Computed values

crystal; symmetry; method; volume per atom [Å³ per atom]
Pd₂AgAs₆; Pca2₁; DFT (r2SCAN); 19.0
CsTa₉GaTe₄; P4/mmm; DFT (r2SCAN); 24.2
Sc₆Nb₂C₇; P4₃32; DFT (r2SCAN); 13.2
NaSr(BF₄)(SO₄); Pmmn; hybrid DFT (HSE06); 13.8
Bi₂O₂(C₄O₄); C2/m; r2SCAN+rVV10; 13.5
Na₂VCl₆; R3̄; r2SCAN+rVV10; 23.2
Ag2RuNbO6; C2; DFT (r2SCAN); 13.5
Li₂HfVO₄; I4̄m2; r2SCAN+U; 9.7